At the hybrid DFT (HSE06) level, Be_Ga–Vac_Ga in monoclinic Ga2O3 (charge -1, spin 1/2, on the Ga site with 4 O at a mean 1.84 Å and the Ga site with 6 O at a mean 2.00 Å, about C1 symmetry) (remark: this charge is never the stable one; the ground state is unsure) shows a total spin-up minus spin-down population of the Be atoms of 0.00 electrons, a total spin-up minus spin-down population of the Ga atoms of 0.00 electrons and a total spin-up minus spin-down population of the O atoms of 1.00 electrons.